Computed values

formula, symmetry, case, theory, remark, result
BiCoRuO6, P312, -, r2SCAN+U, "may be too low, without LO-TO splitting", highest phonon frequency 650 cm-1
Ti₃ZnO, No. 63, -, r2SCAN, -, superconducting gap 0.085 meV; London penetration depth 70 nm; coherence length 540 nm; Sommerfeld coefficient with phonon enhancement 9.9 mJ/(K² mol of formula units); states of both spins at Fermi level 0.60 per eV per atom; plasma energy 3.4 eV
MnIn₂Se₃S, No. 1, -, r2SCAN+rVV10, -, isochoric specific heat at 298 K 0.298 J/(g K)
Ba₃Nb₂VO₉, No. 164, at a temperature of 300 K, r2SCAN+U, -, lattice thermal conductivity (a) 7.2 W/(m K); lattice thermal conductivity (b) 7.2 W/(m K); lattice thermal conductivity (c) 7.2 W/(m K)
BiRe₂O₆, No. 15, -, r2SCAN + spin-orbit coupling, "The undoped crystal's own electrons and holes change the coefficient by 10 μV/K or more up to 10²¹ per cm³ at 300 K, up to 10²¹ at 600 K and up to 10²¹ at 900 K, and the second set's often at heavier doping and lower temperature too. Those values, of which some even have their sign reversed, hang on the overlap, and on giving electrons and holes the same relaxation time. r2SCAN can close a real gap. HSE06 gives these bands no gap", "undoped Seebeck coefficient (third, 300 K) 0 μV/K; undoped Seebeck coefficient (third, 600 K) 6 μV/K; undoped Seebeck coefficient (third, 900 K) 9 μV/K"
BaMg₂O₃, No. 71, -, r2SCAN, -, highest polar longitudinal frequency 629 cm-1
Sm4N2S3, C2/m, -, r2SCAN, -, rms displacement along one axis at 298 K (Sm) 0.074 Å; rms displacement along one axis at 298 K (N) 0.081 Å; rms displacement along one axis at 298 K (S) 0.090 Å
HgGeS, No. 156, -, HSE06 + spin-orbit coupling, -, undoped Seebeck coefficient (600 K) -259 μV/K; undoped Seebeck coefficient (900 K) -176 μV/K
scheelite-type PrAsO₄, -, at a temperature of 600 K, r2SCAN, -, cubic forces at classical thermal displacements percent of harmonic 20; four phonon percent of heat carrying phonons scattering 6; tunnelling percent of conductivity 9
La₂Zr₂O₇, No. 36, hole-type charge carriers, r2SCAN + spin-orbit coupling, "The holes are so heavy that they may hop rather than move in bands, which the calculation assumes", Seebeck coefficient at 900 K (doping 1e+18 per cm³) 868 μV/K; Seebeck coefficient at 900 K (doping 1e+19 per cm³) 670 μV/K; Seebeck coefficient at 900 K (doping 1e+20 per cm³) 471 μV/K; Seebeck coefficient at 900 K (doping 1e+21 per cm³) 276 μV/K
TiF₄, No. 62, -, r2SCAN+rVV10, -, volume 13.4 Å³/atom
Hf2Pt2GaSb, I-42d, -, r2SCAN, -, elastic constant (C11) 224 GPa; elastic constant (C12) 120 GPa; elastic constant (C13) 118 GPa; elastic constant (C33) 222 GPa; elastic constant (C44) 79.8 GPa; elastic constant (C66) 79.6 GPa
InF₂, No. 15, -, r2SCAN, without LO-TO splitting, highest zone-center phonon 539 cm-1
Li2BeCl4, Pnma, -, r2SCAN, -, rms displacement along one axis at 0 K (Li) 0.109 Å; rms displacement along one axis at 0 K (Be) 0.072 Å; rms displacement along one axis at 0 K (Cl) 0.060 Å
BaAuZn2Ge, I4mm, -, PBEsol + spin-orbit coupling, -, phonon energy below which half of the resistivity at 77 K lies 8.6 meV
K₃CuSe₂, No. 167, -, r2SCAN+rVV10, -, volume 33.1 Å³/atom
Sr₂Cu₂US₅, No. 12, at a temperature of 300 K, r2SCAN, -, lattice thermal conductivity (a) 1.4 W/(m K); lattice thermal conductivity (b) 2.8 W/(m K); lattice thermal conductivity (c) 1.5 W/(m K)
Lu₁₅YO₂₄, No. 5, -, r2SCAN, -, largest shear thickness coupling k2 0.0 %; largest clamped film e31f 0.02 C/m²; largest harvesting figure 0 GPa
ordered Mg₀.₁₂₅Zn₀.₈₇₅O, No. 156, -, r2SCAN + spin-orbit coupling, -, "undoped conductivity over relaxation time (a, 900 K) 0.00070 ×10¹⁸ per Ω m s; undoped conductivity over relaxation time (c, 900 K) 0.00068 ×10¹⁸ per Ω m s"
La₃AlO₆, No. 36, hole-type charge carriers, r2SCAN + spin-orbit coupling, -, highest power factor over relaxation time (300 K) 8.0 ×10¹⁰ W/(m K² s); highest power factor over relaxation time (600 K) 11 ×10¹⁰ W/(m K² s); highest power factor over relaxation time (900 K) 13 ×10¹⁰ W/(m K² s)
ErCrO₃, No. 62, at a temperature of 300 K, r2SCAN+U, -, lattice thermal conductivity within one 100 nm grain (a) 5.2 W/(m K); lattice thermal conductivity within one 100 nm grain (b) 4.8 W/(m K); lattice thermal conductivity within one 100 nm grain (c) 4.8 W/(m K)
BaCuO₂, No. 63, -, PBEsol+U, -, strongest infrared line 421 cm-1; strongest infrared line's intensity 654 km/mol; total infrared intensity 2233 km/mol; highest polar longitudinal frequency 608 cm-1
SrSnSi₃O₉, No. 188, at a temperature of 300 K, r2SCAN, -, frequency below which heat is carried (50%) 56 cm-1; frequency below which heat is carried (90%) 273 cm-1
cubic TaC, -, -, PBEsol + spin-orbit coupling, -, highest phonon energy 85 meV
beta-HfMo₂O₈, No. 15, CB electrons, r2SCAN + spin-orbit coupling, -, Seebeck coefficient at 300 K (doping 1e+18 per cm³) -584 μV/K; Seebeck coefficient at 300 K (doping 1e+19 per cm³) -387 μV/K; Seebeck coefficient at 300 K (doping 1e+20 per cm³) -203 μV/K; Seebeck coefficient at 300 K (doping 1e+21 per cm³) -77 μV/K
ordered ZnSnAs₀.₅P₁.₅, No. 5, -, r2SCAN, -, largest shear thickness coupling k2 0.0 %; largest clamped film e31f 0.08 C/m²; largest harvesting figure 0.1 GPa
BaBi₂O₆, No. 162, -, r2SCAN, -, highest phonon frequency 585 cm-1; mean phonon frequency 305 cm-1; Debye temperature of the mean phonon frequency 584 K; widest phonon gap 87 cm-1; zero point energy 56.6 meV/atom; isochoric specific heat at 298 K 0.278 J/(g K)
SrZnVF₆, No. 149, -, r2SCAN+U, -, rms displacement along one axis at 298 K (Sr) 0.098 Å; rms displacement along one axis at 298 K (Zn) 0.100 Å; rms displacement along one axis at 298 K (V) 0.094 Å; rms displacement along one axis at 298 K (F) 0.130 Å
1T-CoTe₂, -, -, r2SCAN+rVV10, -, "rms displacement at 298 K (Co, c) 0.101 Å; rms displacement at 298 K (Co, perpendicular to c) 0.091 Å; rms displacement at 298 K (Te, c) 0.102 Å; rms displacement at 298 K (Te, perpendicular to c) 0.092 Å"
LaNiTeO₆, No. 5, -, r2SCAN+U, -, magnetic moment 0.11 μB/atom
Pb₄IF₇, No. 63, -, r2SCAN, -, nearest neighbours (Pb–F) 2.26 Å; nearest neighbours (Pb–I) 3.56 Å
K₃Si(NO₃)F₆, No. 194, -, r2SCAN, -, strongest infrared line 1390 cm-1; strongest infrared line's intensity 1690 km/mol; total infrared intensity 4222 km/mol; highest polar longitudinal frequency 1429 cm-1